Computed values

gaseous Co(SiCl3)(acac), acac: acetylacetonate | r2SCAN-D4//ωB97X-D3(BJ) | ΔE(doublet − quartet) 8.5 kJ/mol
gaseous Co(SiHCl2)Cl | r2SCAN-D4//ωB97X-D3(BJ) (remark: a ground state's spin is unsure) | ΔE(doublet − quartet) -8.5 kJ/mol